Simulation summary

Task: estimate the r2SCAN + SOC result for AuAsTe [Pca21] (remark: The undoped crystal's own electrons and holes change the coefficient by 10 μV/K or more up to 10¹⁸ per cm³ at 600 K and up to 10¹⁹ at 900 K, and the second set's often at heavier doping and lower temperature too. Those values, of which some even have their sign reversed, hang on the gap, and on giving electrons and holes the same relaxation time. r2SCAN usually makes a gap too narrow. HSE06 gives these bands a gap of 0.72 eV).
Answer: undoped Seebeck coefficient (a, 300 K) 26 μV/K

Task: estimate the r2SCAN result for InCdAuCa [Cmc2$_1$, orthorhombic].
Answer: quadrupole coupling size (Au) 217 MHz and highest NQR line (Au) 108 MHz

Task: estimate the r2SCAN+rVV10 result for Au-197 Mossbauer data on AuLa$_3$S$_6$ [P-1, triclinic].
Answer: quadrupole splitting (Au) 2.15 mm/s, field gradient Vzz (Au) 19.6 ×10²¹ V/m² and field gradient's asymmetry (Au) 0.46

Q: What does HSE06 + SOC give for In$_2$ZnAg$_2$S$_5$ [Cm, monoclinic]?
A: The undoped Seebeck coefficient (best conducting, 600 K) is -242 μV/K, the undoped Seebeck coefficient (second, 600 K) is -889 μV/K and the undoped Seebeck coefficient (third, 600 K) is -1084 μV/K.

Task: estimate the r2SCAN result for In$_3$AuO$_6$ [P-1, triclinic].
Answer: field gradient Vzz (Au) 9.46 ×10²¹ V/m², field gradient's asymmetry (Au) 0.76, quadrupole coupling size (Au) 125 MHz and highest NQR line (Au) 68.3 MHz

Task: estimate the r2SCAN + SOC result for GaCo$_2$La$_2$ [Immm, orthorhombic].
Answer: magnetic anisotropy constant 0.36 MJ/m³ and magnetic anisotropy energy 0.12 meV per magnetic atom

Q: What does r2SCAN give for ordered Zr$_{0.5}$Ti$_{0.5}$Fe [P4/mmm, tetragonal]?
A: The mean spins by Hirshfeld partitioning (Fe) is 1.78 μB.

Task: estimate the r2SCAN+rVV10 result for Np$_3$CdRb$_2$S$_8$ [Cm, monoclinic].
Answer: net magnetic moment 0.64 μB/atom